DFT results

With r2SCAN, we obtain for the (110) surface of B2 NiAl (Pm-3m) (12.3 Å film) a density of electronic states g(E) within roughly 0.2 eV on either side of the Fermi level of 0.477 states/eV per atom. Calculations on the (11-20) surface plane of TaSiC2 (P3m1, no. 156) (t_film = 8.0 Å) with PBE yield a density of electronic states g(E) within roughly 0.2 eV on either side of the Fermi level of 0.245 states/eV per atom.